Task: estimate the r²SCANh result for MgZrO3 (magnesium zirconium trioxide) [R-3, No. 148].
Answer: volume 11.5 Å³ per atom

Q: What does r²SCAN+U give for Mg4W2O9 [C2/c, No. 15]?
A: The volume is 10.7 Å³ per atom.

Q: What does DFT-r2SCAN give for CaAg2In [Fm-3m, No. 225]?
A: The volume is 21.4 Å³ per atom.

Q: What does r²SCAN+rVV10 give for HfW2O8 (hafnium tungstate) [C2/m, No. 12]?
A: The volume is 14.2 Å³ per atom.

Q: What does r²SCAN+U give for NaBaCe2(CO3)4F [P63/mmc, No. 194]?
A: The volume is 12.3 Å³ per atom.

Task: estimate the r²SCAN+rVV10 result for TlSe-type InGaSe2 [I4/mcm, No. 140].
Answer: volume 25.3 Å³ per atom

Task: estimate the r²SCAN+D4 result for Bi2Se [P-3m1, No. 164].
Answer: volume 32.1 Å³ per atom

Q: What does DFT-HSE06 give for Cu2Ga2Se3S [C2, No. 5]?
A: The volume is 21.3 Å³ per atom.